Computed values

compound	symmetry	theory	net magnetic moment μ [μB/atom]
Hf₈O₁₅F₂	C2/c, #15	r2SCAN	0.0